{"formula": "tetragonal Al₄CuRh", "sg": "I422", "xc": "PBEsol", "mean atomic volume [Å³/atom]": 15}